Computed values

Within r²SCAN, orthorhombic Ga$_{10}$NiY$_3$ (space group Pmmm, no. 47) is found to have a reflectivity (450 nm) of 54 %, a reflectivity (550 nm) of 57 %, a reflectivity (633 nm) of 57 % and a reflectivity (650 nm) of 57 %.
Within r²SCAN, the 237Np Mössbauer spectrum of rhombohedral NpSc$_3$Li$_4$Se$_8$ (space group R$\bar{3}$m, no. 166) is found to have an isomeric shift of Np referred to NpAl$_2$ of 18 mm/s.
tetragonal Cu$_2$Ca$_4$SrN$_4$ (space group P4/ncc, no. 130) was studied in r²SCAN, where its K$_0$ equals 72 GPa.
Within r²SCAN, tetragonal Ga$_2$Rh$_5$NbY$_2$ (space group P4/mbm, no. 127) is found to have a DOS at E$_F$ of 0.37 per eV per atom.